DFT results

At the HSE06 level, perovskite KMgF3 in Pm-3m (wavelength: 165) shows a n(165 nm, HSE06) of 1.48 and an optical birefringence at a wavelength of 165 nm based on the HSE06 electronic structure of 0.000.